At the GGA-PBEsol level, Sc₆AsS₅ (C2/m) shows an energy of formation of -1.93 eV/atom.